Computed values

According to r2SCAN meta-GGA, Lu3TlB [Pm-3m] has a magnetic moment per atom of 0.00 Bohr magnetons per atom.
According to r2SCAN meta-GGA, IrHfRb$_2$O$_6$ [Fm-3m] has a magnetic moment per atom of 0.00 Bohr magnetons per atom.
At the r2SCAN meta-GGA level, RhAuO$_2$ [R-3m] shows a magnetic moment per atom of 0.00 Bohr magnetons per atom.
According to vdW-DF-cx, GaGeBr$_3$ [R3c] has a magnetic moment per atom of 0.00 Bohr magnetons per atom.
According to r2SCAN meta-GGA, Ca2YF7 [P-1] has a magnetic moment per atom of 0.00 Bohr magnetons per atom.
At the r2SCAN meta-GGA level, BaZnSb [P-62m] shows a magnetic moment per atom of 0.00 Bohr magnetons per atom.
At the r2SCAN meta-GGA level, Zr$_3$CP [Cmcm] shows a magnetic moment per atom of 0.00 Bohr magnetons per atom.
According to r2SCAN meta-GGA, AuCaAs [P6$_3$/mmc] has a magnetic moment per atom of 0.00 Bohr magnetons per atom.